- SrRhP (P63/mmc): r2SCAN heat of formation -1.0 eV atom⁻¹
- Zn2FeTaO6 (R3): r2SCAN+U heat of formation -2.2 eV atom⁻¹
- BaSnSr (P4/nmm, No. 129): HSE06 computed bandgap energy 0.4 eV
- ScCrC2 (Pmmn): r2SCAN theoretical density 4.87 g/cc, energy above the convex hull of competing phases 20 meV atom⁻¹, E$_{coh}$ 6.05 eV atom⁻¹, DOS at the Fermi level 0.18 per eV per atom
- B$_2$CuIr$_5$Zn$_2$ (P4/mbm, No. 127): r2SCAN theoretical density 15.70 g/cc, energy above the convex hull of competing phases 68 meV atom⁻¹, E$_{coh}$ 5.67 eV atom⁻¹, DOS at the Fermi level 0.36 per eV per atom
- Ag$_3$SbSr$_2$ (P-6m2, No. 187): PBEsol minimum eigenvalue of the electron-phonon resistivity tensor ρ$_e$-ph at 300 K 21.81 μΩ cm, resistivity anisotropy ρ$_{max}$/ρ$_{min}$ 3.80, ρ$_{ph}$(77 K) from Ziman's resistivity formula 6.61 μΩ cm, temperature coefficient of the phonon-limited resistivity at 300 K 0.34 % per K, Drude transport lifetime τ$_{tr}$ at T = 300 K 18.0 fs, PBEsol plasma energy 3.06 eV
- F$_4$HgRb$_2$ (I4/mmm, No. 139): HSE06 computed bandgap energy 3.6 eV
- sulvanite Cu$_3$NbSe$_4$ (P-43m, No. 215): r2SCAN volume 23 Å³/atom